Simulation summary

| formula | case | theory | remark | initial-state part of the C 1s shift (relative to C bonded to 3 H and N in gaseous AlH3(NMe3), after adding the adsorbate-free surface's work function) [eV] |
|---|---|---|---|---|
| Ir(111)-(2×2)-O (θ = 1/4, fcc sites) | C atom (in C3H9AlN; bonded to 3 H and N; one of 3 alike) of reacted AlH3(NMe3) (split into C3H11AlN (on Ir and O) and H (on Ir)), surface concentration Γ = 0.98 nm⁻² | r2SCAN ΔSCF on r2SCAN+rVV10 geometries | not checked against measurements; other products may be lower | 1.95 |